Formula	Space group	Theory	Formation enthalpy [eV atom⁻¹]
BrCl3GeMgSeZn	P3m1	DFT-r2SCAN	-1.3